Computed values

An In atom (neighbours O at 2.07, 2.15, 2.18, 2.20, 2.27 and 2.28 Å; nearest metal Ga at 3.20 Å; 6.24 Å from the defect) at an O vacancy holding one H (charge 0; as H on metal; the missing O was bonded to 3 In and 1 Ga; nearest metals Ga at 2.1 Å, In at 2.5 Å, In at 2.7 Å, In at 3.2 Å and In at 3.2 Å) in amorphous In-Ga-O with In:Ga = 1:1 was studied in r2SCAN (remark: not checked against measurements; a learned potential made the glass; this method's Ga and In couplings were 30 to 70% too small in two measured radicals; the isotropic part lacks core polarization; this form is never the stable one in HSE06), where its isotropic ¹¹⁵In hyperfine coupling equals 101 MHz, its principal ¹¹⁵In hyperfine value (smallest in size) equals 100 MHz, its principal ¹¹⁵In hyperfine value (middle in size) equals 100 MHz and its principal ¹¹⁵In hyperfine value (largest in size) equals 104 MHz.
Within HSE06 on r2SCAN geometries, an In atom (neighbours O at 2.08, 2.13, 2.16, 2.17 and 2.19 Å; nearest metal Ga at 3.07 Å; 2.22 Å from the defect) at an O vacancy with one H 3.3 Å away (charge 0; as H on metal; the missing O was bonded to 1 In, 1 Ga and 1 Zn; the metals nearest to the vacant site are In at 1.7 Å, Zn at 2.1 Å, In at 2.2 Å, Ga at 3.4 Å and In at 3.5 Å) in a-In–Ga–Zn–O with cation ratio In:Ga:Zn = 2:1:2 (remark: not checked against measurements; a learned potential made the glass; this method's Ga and In couplings were 30 to 70% too small in two measured radicals; the isotropic part lacks core polarization; this form is never the stable one in HSE06) is found to have an isotropic ¹¹⁵In hyperfine coupling of 353 MHz, a principal ¹¹⁵In hyperfine value (smallest in size) of 326 MHz, a principal ¹¹⁵In hyperfine value (middle in size) of 328 MHz and a principal ¹¹⁵In hyperfine value (largest in size) of 404 MHz.
Within LAK on r2SCAN geometries, an In atom (neighbours O at 2.03 and 2.05 Å; H at 2.30 Å; nearest metal Zn at 3.17 Å; 2.3 Å from the defect) with the most spin in its sphere at an O vacancy holding one H (charge 0; as H on metal; the missing O was bonded to 1 In and 2 Zn; nearest metals Zn at 1.8 Å, Zn at 1.9 Å, In at 2.5 Å, Zn at 2.8 Å and In at 3.0 Å) in a-In–Ga–Zn–O with cation ratio In:Ga:Zn = 1:1:4 (remark: not checked against measurements; a learned potential made the glass; the isotropic part lacks core polarization; this form is never the stable one in HSE06) is found to have an isotropic ¹¹⁵In hyperfine coupling of 6652 MHz, a principal ¹¹⁵In hyperfine value (smallest in size) of 6543 MHz, a principal ¹¹⁵In hyperfine value (middle in size) of 6554 MHz and a principal ¹¹⁵In hyperfine value (largest in size) of 6858 MHz.
Within HSE06 on r2SCAN geometries, an In atom (neighbours O at 2.08, 2.08, 2.14, 2.18 and 2.29 Å; nearest metal In at 3.11 Å; 3.27 Å from the defect) at an O vacancy with one H 3.2 Å away (charge 0; as H on metal; the missing O was bonded to 4 In; the metals nearest to the vacant site are In at 1.9 Å, In at 2.0 Å, In at 2.4 Å, In at 3.8 Å and In at 3.8 Å) in amorphous In-Ga oxide (In:Ga = 3:1) (remark: not checked against measurements; a learned potential made the glass; it may ionize in a larger cell; this method's Ga and In couplings were 30 to 70% too small in two measured radicals; the isotropic part lacks core polarization; this form is never the stable one in HSE06) is found to have an isotropic ¹¹⁵In hyperfine coupling of 171 MHz, a principal ¹¹⁵In hyperfine value (smallest in size) of 167 MHz, a principal ¹¹⁵In hyperfine value (middle in size) of 167 MHz and a principal ¹¹⁵In hyperfine value (largest in size) of 180 MHz.
Within r2SCAN, an In atom (neighbours O at 2.13, 2.13, 2.13, 2.14, 2.25 and 2.35 Å; nearest metal Ga at 3.15 Å; 4.86 Å from the defect) at an O vacancy holding one H (charge 0; as H on metal; the missing O was bonded to 1 In and 2 Ga; nearest metals Ga at 1.7 Å, In at 1.9 Å, Ga at 2.3 Å, Ga at 3.3 Å and In at 3.4 Å) in amorphous In-Ga-O with In:Ga = 1:5 (remark: not checked against measurements; a learned potential made the glass; this method's Ga and In couplings were 30 to 70% too small in two measured radicals; the isotropic part lacks core polarization; this form is never the stable one in HSE06) is found to have an isotropic ¹¹⁵In hyperfine coupling of 112 MHz, a principal ¹¹⁵In hyperfine value (smallest in size) of 110 MHz, a principal ¹¹⁵In hyperfine value (middle in size) of 110 MHz and a principal ¹¹⁵In hyperfine value (largest in size) of 118 MHz.
Within r2SCAN, the metal with the most spin at an O vacancy holding one H (charge 0; with one electron trapped on metals) in a-In–Ga–Zn–O with cation ratio In:Ga:Zn = 3:2:1 (remark: not checked against measurements; a learned potential made the glass; this method's Ga and In couplings were 30 to 70% too small in two measured radicals; the isotropic part lacks core polarization; such forms are almost never the stable ones; most sites may ionize in a larger cell; some sites have a separate and much higher structure than the next lower charge's) is found to have an isotropic ¹¹⁵In hyperfine coupling (mean over 8 sites where that is In) of 3005 MHz, an isotropic ¹¹⁵In hyperfine coupling (lowest of 8 sites where that is In) of 1551 MHz, an isotropic ¹¹⁵In hyperfine coupling (highest of 8 sites where that is In) of 5119 MHz and a scatter (1σ) of the isotropic ¹¹⁵In hyperfine coupling (over 8 sites where that is In) of 1262 MHz.
An In atom (neighbours O at 2.05, 2.13 and 2.16 Å; nearest metal Zn at 3.02 Å; 2.11 Å from the defect) with the most spin in its sphere at an O vacancy (charge +1; the missing O was bonded to 2 In and 1 Zn; nearest metals In at 2.1 Å, Zn at 2.4 Å, Zn at 2.8 Å, Zn at 3.7 Å and Ga at 4.0 Å) in low-density a-InGaZnO4 (ρ = 4.75 g/cm³) was studied in LAK on r2SCAN geometries (remark: not checked against measurements; a learned potential made the glass; the isotropic part lacks core polarization; this form is never the stable one in HSE06), where its isotropic ¹¹⁵In hyperfine coupling equals 6931 MHz, its principal ¹¹⁵In hyperfine value (smallest in size) equals 6831 MHz, its principal ¹¹⁵In hyperfine value (middle in size) equals 6833 MHz and its principal ¹¹⁵In hyperfine value (largest in size) equals 7130 MHz.
An In atom (neighbours O at 2.07, 2.11, 2.13, 2.17, 2.19 and 2.47 Å; nearest metal In at 3.23 Å; 5.08 Å from the defect) at an O vacancy with one H 2.0 Å away (charge 0; as H on metal; the missing O was bonded to 3 In and 1 Zn; the metals nearest to the vacant site are In at 1.9 Å, Ga at 1.9 Å, In at 2.5 Å, In at 3.0 Å and Zn at 3.0 Å) in amorphous In-Ga-Zn oxide (In:Ga:Zn = 4:1:1) was studied in r2SCAN (remark: not checked against measurements; a learned potential made the glass; the structure isn't a minimum in HSE06; it may ionize in a larger cell; this method's Ga and In couplings were 30 to 70% too small in two measured radicals; the isotropic part lacks core polarization; this form is never the stable one in HSE06), where its isotropic ¹¹⁵In hyperfine coupling equals 37.0 MHz, its principal ¹¹⁵In hyperfine value (smallest in size) equals 36.3 MHz, its principal ¹¹⁵In hyperfine value (middle in size) equals 36.5 MHz and its principal ¹¹⁵In hyperfine value (largest in size) equals 38.1 MHz.
An In atom (neighbours O at 2.06, 2.14, 2.18 and 2.24 Å; nearest metal In at 3.29 Å; 1.95 Å from the defect) with the most spin in its sphere at an O vacancy with one H 2.5 Å away (charge 0; as H on metal; the missing O was bonded to 3 In and 1 Zn; the metals nearest to the vacant site are In at 2.0 Å, In at 2.4 Å, In at 2.5 Å, In at 2.5 Å and Zn at 3.7 Å) in amorphous In-Zn oxide (In:Zn = 5:1) was studied in r2SCAN (remark: not checked against measurements; a learned potential made the glass; it may ionize in a larger cell; this method's Ga and In couplings were 30 to 70% too small in two measured radicals; the isotropic part lacks core polarization; this form is never the stable one in HSE06), where its isotropic ¹¹⁵In hyperfine coupling equals 3409 MHz, its principal ¹¹⁵In hyperfine value (smallest in size) equals 3323 MHz, its principal ¹¹⁵In hyperfine value (middle in size) equals 3326 MHz and its principal ¹¹⁵In hyperfine value (largest in size) equals 3579 MHz.
An In atom (neighbours O at 2.10, 2.10, 2.12, 2.22 and 2.26 Å; nearest metal Zn at 3.04 Å; 5.07 Å from the defect) at an O vacancy with one H 2.9 Å away (charge 0; as H on metal; the missing O was bonded to 2 In, 1 Ga and 1 Zn; the metals nearest to the vacant site are Ga at 1.6 Å, In at 2.2 Å, In at 2.3 Å, Zn at 2.4 Å and Ga at 3.2 Å) in a-In–Ga–Zn–O with cation ratio In:Ga:Zn = 3:1:1 was studied in r2SCAN (remark: not checked against measurements; a learned potential made the glass; the structure isn't a minimum in HSE06; it may ionize in a larger cell; this method's Ga and In couplings were 30 to 70% too small in two measured radicals; the isotropic part lacks core polarization; this form is never the stable one in HSE06), where its isotropic ¹¹⁵In hyperfine coupling equals 52.3 MHz, its principal ¹¹⁵In hyperfine value (smallest in size) equals 51.7 MHz, its principal ¹¹⁵In hyperfine value (middle in size) equals 51.8 MHz and its principal ¹¹⁵In hyperfine value (largest in size) equals 53.4 MHz.
Within HSE06 on r2SCAN geometries, an In atom (neighbours O at 2.11, 2.13, 2.16 and 2.22 Å; nearest metal In at 3.13 Å; 1.75 Å from the defect) with the most spin in its sphere at an O vacancy (charge +1; the missing O was bonded to 2 In and 1 Ga; nearest metals In at 1.8 Å, In at 2.2 Å, Ga at 2.8 Å, In at 3.2 Å and In at 3.5 Å) in a-In–Ga–Zn–O with cation ratio In:Ga:Zn = 10:1:1 (remark: not checked against measurements; a learned potential made the glass; it may ionize in a larger cell; this method's Ga and In couplings were 30 to 70% too small in two measured radicals; the isotropic part lacks core polarization; this form is never the stable one in HSE06) is found to have an isotropic ¹¹⁵In hyperfine coupling of 4643 MHz, a principal ¹¹⁵In hyperfine value (smallest in size) of 4546 MHz, a principal ¹¹⁵In hyperfine value (middle in size) of 4556 MHz and a principal ¹¹⁵In hyperfine value (largest in size) of 4827 MHz.
Within HSE06 on r2SCAN geometries, an In atom (neighbours O at 2.11, 2.22, 2.27 and 2.42 Å; nearest metal Zn at 3.22 Å; 2.07 Å from the defect) with the most spin in its sphere at an O vacancy holding one H (charge 0; as H on metal; the missing O was bonded to 1 In, 1 Ga and 1 Zn; nearest metals Ga at 1.9 Å, Zn at 2.0 Å, In at 2.1 Å, In at 3.2 Å and In at 3.2 Å) in a-In–Ga–Zn–O with cation ratio In:Ga:Zn = 2:3:1 (remark: not checked against measurements; a learned potential made the glass; it may ionize in a larger cell; this method's Ga and In couplings were 30 to 70% too small in two measured radicals; the isotropic part lacks core polarization; this form is never the stable one in HSE06) is found to have an isotropic ¹¹⁵In hyperfine coupling of 8234 MHz, a principal ¹¹⁵In hyperfine value (smallest in size) of 8160 MHz, a principal ¹¹⁵In hyperfine value (middle in size) of 8164 MHz and a principal ¹¹⁵In hyperfine value (largest in size) of 8378 MHz.
An In atom (neighbours O at 2.07, 2.15, 2.18, 2.22, 2.23 and 2.33 Å; nearest metal Zn at 2.99 Å; 4.77 Å from the defect) at an O vacancy holding one H (charge 0; as H on metal; the missing O was bonded to 2 In and 2 Zn; nearest metals In at 2.0 Å, Zn at 2.1 Å, In at 2.2 Å, Zn at 2.2 Å and Zn at 3.5 Å) in a-In–Ga–Zn–O with cation ratio In:Ga:Zn = 1:1:2 was studied in LAK on r2SCAN geometries (remark: not checked against measurements; a learned potential made the glass; the isotropic part lacks core polarization; this form is never the stable one in HSE06), where its isotropic ¹¹⁵In hyperfine coupling equals 54.1 MHz, its principal ¹¹⁵In hyperfine value (smallest in size) equals 53.4 MHz, its principal ¹¹⁵In hyperfine value (middle in size) equals 53.9 MHz and its principal ¹¹⁵In hyperfine value (largest in size) equals 55.0 MHz.
Within HSE06 on r2SCAN geometries, an In atom (neighbours O at 2.13, 2.13, 2.15, 2.33 and 2.46 Å; nearest metal Ga at 2.93 Å; 1.96 Å from the defect) with the most spin in its sphere at an O vacancy (charge +1; the missing O was bonded to 2 In and 1 Ga; nearest metals In at 2.0 Å, Ga at 2.0 Å, In at 2.0 Å, In at 3.5 Å and In at 3.9 Å) in amorphous In-Ga-O with In:Ga = 2:1 (remark: not checked against measurements; a learned potential made the glass; the structure isn't a minimum in HSE06; it may ionize in a larger cell; this method's Ga and In couplings were 30 to 70% too small in two measured radicals; the isotropic part lacks core polarization; this form is never the stable one in HSE06) is found to have an isotropic ¹¹⁵In hyperfine coupling of 2147 MHz, a principal ¹¹⁵In hyperfine value (smallest in size) of 2092 MHz, a principal ¹¹⁵In hyperfine value (middle in size) of 2093 MHz and a principal ¹¹⁵In hyperfine value (largest in size) of 2255 MHz.
Within HSE06 on r2SCAN geometries, an In atom (neighbours O at 2.08, 2.08, 2.16 and 2.29 Å; H at 1.81 Å; nearest metal In at 2.99 Å; 1.81 Å from the defect) at an O vacancy with one H 2.7 Å away (charge 0; as H on metal; the missing O was bonded to 3 In; the metals nearest to the vacant site are In at 1.7 Å, Zn at 2.4 Å, In at 2.5 Å, Zn at 2.5 Å and Zn at 3.2 Å) in amorphous In-Zn oxide (In:Zn = 2:1) (remark: not checked against measurements; a learned potential made the glass; the structure isn't a minimum in HSE06; it may ionize in a larger cell; this method's Ga and In couplings were 30 to 70% too small in two measured radicals; the isotropic part lacks core polarization; this form is never the stable one in HSE06) is found to have an isotropic ¹¹⁵In hyperfine coupling of -133 MHz, a principal ¹¹⁵In hyperfine value (smallest in size) of -113 MHz, a principal ¹¹⁵In hyperfine value (middle in size) of -141 MHz and a principal ¹¹⁵In hyperfine value (largest in size) of -147 MHz.
Within LAK on r2SCAN geometries, an In atom (neighbours O at 2.13, 2.13, 2.14, 2.20, 2.21 and 2.31 Å; nearest metal Ga at 3.00 Å; 5.85 Å from the defect) at an O vacancy holding one H (charge 0; as H on metal; the missing O was bonded to 1 In and 2 Ga; nearest metals Ga at 1.8 Å, Ga at 1.9 Å, In at 2.5 Å, In at 3.3 Å and Ga at 3.4 Å) in amorphous In-Ga-O with In:Ga = 1:2 (remark: not checked against measurements; a learned potential made the glass; the isotropic part lacks core polarization; this form is never the stable one in HSE06) is found to have an isotropic ¹¹⁵In hyperfine coupling of 55.6 MHz, a principal ¹¹⁵In hyperfine value (smallest in size) of 52.4 MHz, a principal ¹¹⁵In hyperfine value (middle in size) of 52.9 MHz and a principal ¹¹⁵In hyperfine value (largest in size) of 61.3 MHz.